Simulation summary

Within r²SCAN, Nb4B2SnSe (space group P-6m2) is found to have a unit-cell parameter a of 3.373 angstrom, a c-axis lattice parameter of 12.86 angstrom, a ρ_calc of 7.743 g/cc and an average nearest-neighbour interatomic distance of 2.407 angstrom.
Within r2SCANh, Mg2ZrTiN4 (space group P2/m) is found to have a calculated electronic band gap of 1.53 eV.
Within MACE-MPA-0 (machine-learned potential), tetragonal PbTiO₃ (space group P4mm) (applied [110]–[001] shear of +2.25%) is found to have a strain energy per atom of 0.778 meV/atom and a shear stress σs of 0.762 GPa.
monoclinic CsTlIn₂Cl₄ (space group P2/m) (at the lattice parameters of RbTlIn₂Cl₄) was studied in GGA-PBEsol, where its Hill-averaged shear modulus GH equals 6.54 GPa, its E_Hill equals 18.11 GPa, its Poisson's ratio from the Hill-averaged bulk and shear moduli equals 0.384, its polycrystalline longitudinal elastic wave velocity vl equals 2.754 km s⁻¹ and its isotropic aggregate VS equals 1.195 km s⁻¹.
LiTmS2 (space group R-3m) was studied in PET-OMat-S (machine-learned potential), where its V/N equals 19.8 Å3/atom.
FeGa4Al (space group I4/mcm) (+3% uniaxial strain along [110], other dimensions held) was studied in GGA-PBEsol, where its N(E) within ~0.4 eV of EF equals 0.595 states/eV per atom, its spin polarization near the Fermi level equals -20.30 %, its largest single-site spin moment (m_max) equals 0.636 Bohr magnetons, its strain energy per atom equals 5.595 meV/atom and its uniaxial normal stress (compression negative) equals 4.116 GPa.
Within r²SCAN, CoAu5In2Bi2 (space group P3m1) (at 0.5 GPa) is found to have a unit-cell parameter a of 4.482 angstrom, a c-axis lattice parameter of 12.50 angstrom, a ρ_calc of 12.91 g/cc, an average nearest-neighbour interatomic distance of 2.747 angstrom, a shortest Au–neighbor distance in the first coordination shell of 2.730 angstrom and a largest Au–ligand distance in the first coordination shell of 3.515 angstrom.
orthorhombic perovskite KNbO₃ (applied [001]–[100] shear of +4.5%) was studied in GGA-PBEsol, where its strain energy per atom equals 6.728 meV/atom and its shear stress σs equals 3.805 GPa.
tetragonal HfZr₂Ag (space group P4/mmm) was studied in PET-MAD-S 1.6 (machine-learned potential), where its C44 equals 63.55 GPa, its Poisson's ratio from the Hill-averaged bulk and shear moduli equals 0.327, its polycrystalline longitudinal elastic wave velocity vl equals 3.873 km s⁻¹, its isotropic aggregate VS equals 1.962 km s⁻¹ and its θD^el equals 234.9 K.
Within GFN1-xTB (tight binding), orthorhombic In₆PAs₅ (space group C222) is found to have a V/N of 27.8 Å3/atom.
Within PET-OMAD-S (machine-learned potential), tetragonal Au₂CuIn (space group I4/mmm) is found to have a Hill-averaged shear modulus GH of 10.93 GPa, an E_Hill of 31.84 GPa, an energy difference ΔE with respect to the Pmmn phase of 23.77 meV/atom, a Poisson's ratio from the Hill-averaged bulk and shear moduli of 0.457, a polycrystalline longitudinal elastic wave velocity vl of 3.094 km s⁻¹ and an isotropic aggregate VS of 0.873 km s⁻¹.
Within PET-OMAD-S (machine-learned potential), Rb3KIn4P4H4 (space group R3m) is found to have a Hill-averaged shear modulus GH of 18.47 GPa, an E_Hill of 45.99 GPa, a C11 of 67.58 GPa, a C12 of 27.51 GPa, a C13 of 14.38 GPa and a C33 of 38.56 GPa.
Within GGA-PBEsol, orthorhombic Sb₂O₂Se (space group Immm) is found to have a frequency of the lowest Γ-point optical mode (negative values denote imaginary frequencies) of -122.4 cm⁻¹, a reflectance at 589 nm of 44.86 %, a real part of the complex refractive index at 589 nm of 4.452, an extinction coefficient at 589 nm of 1.603, a real part of the complex refractive index at 193 nm of 1.672 and an extinction coefficient at 193 nm of 1.263.
Within r2SCAN+D3(BJ), monoclinic C₁₂H₈AgN₅O₃ (space group C2) (remark: doubtful) is found to have an effective mass of electrons of 2.52 mₑ.
Within rVV10, monoclinic C₆H₈N₂O₂Te (space group P2₁/c) is found to have a V/N of 10.4 Å3/atom.
Within LAK, tetragonal MgSc₂Se₄ (space group I-4) is found to have an effective mass of electrons of 1.34 mₑ.
tetragonal HfW₂CrN₂ (space group P4mm) was studied in MACE-MPA-0 (machine-learned potential), where its V/N equals 11.9 Å3/atom.
B1 InN was studied in GGA-PBEsol, where its ρ_calc equals 8.510 g/cc, its average nearest-neighbour interatomic distance equals 2.325 angstrom, its unit-cell parameter a equals 4.650 angstrom and its average of the 6 shortest interatomic distances from the In site equals 2.325 angstrom. Experimentally, InN (wurtzite, P63mc) has a density of 6.88 g/cm³ (300 K).
Ru2Co8Ni (space group C2/m) was studied in PET-OMat-S (machine-learned potential), where its V/N equals 11.4 Å3/atom.
Within rMS-RPBEl, trigonal SnHf₂S₅Te (space group P3m1) is found to have a calculated electronic band gap of 0.00 eV.
Within PET-OMAD-S (machine-learned potential), LaPd2Al2 (space group P4/nmm) is found to have a V/N of 19.2 Å3/atom.
orthorhombic Ba₄TiRuO₈ (space group Cmmm) (uniaxially strained by -1% along [010]) was studied in v2-sregTM, where its magnetization M equals 0.14 μB per atom.
Within LDA, Cu2MoO4 (space group Fd-3m) (remark: doubtful) is found to have a directional harmonic mean hole mass ⟨1/mh*⟩⁻¹ of 2.837 mₑ.
monoclinic Zr₂Co₂Cu (space group C2/c) was studied in GGA-PBEsol, where its N(E) within ~0.2 eV of EF equals 1.006 states/eV per atom.